Calculated properties

YHO2 [P21/m, no. 11] by GGA-PBEsol => mean distance from the Y site to its 7 nearest neighbours 2.323 Å